## orthorhombic ZnGeSe3 in C222
r2SCAN+rVV10 results
shear modulus: 23 GPa
modulus of elasticity in tension: 58 GPa